splitting of a free AlCl3(PH3) molecule into neutral AlCl2(PH3) and Cl fragments / r²SCAN-D4//ωB97X-D3(BJ) (remark: not checked against measurements) / 0 K bond dissociation energy: 5.08 eV
vacant O site in low-density amorphous InGaZnO4 (mass density 5.24 g/cm³) / hybrid DFT (HSE06) (remark: a learned potential made the glass; not checked against measurements; the RPA puts such levels lower in energy) / SD of the (+2/0) CTL over sites: 0.35 eV / spread (1σ) of the +2/0 defect transition level over sites, once any downhill hop has occurred in each charge state: 0.20 eV / standard deviation over sites of the +2/0 transition level, both charges at one site: 0.35 eV